Simulation summary

| crystal | space group | system | method | theoretical smallest direct gap [eV] |
|---|---|---|---|---|
| GaAl6BN8 | F-43m | 1.5 GPa | DFT-PBEsol | 3.094 |